Simulation summary

Calculations on Y6Ru5Zn (Cmmm) with r2SCAN yield a mean Bader basin volume (Y) of 14.7 Å³, a mean Bader basin volume (Ru) of 25.8 Å³ and a mean Bader basin volume (Zn) of 21.5 Å³.
Calculations on Y2GaAs (Cmcm) with r2SCAN yield a mean Bader basin volume (Y) of 16.8 Å³, a mean Bader basin volume (Ga) of 29.5 Å³ and a mean Bader basin volume (As) of 35.0 Å³.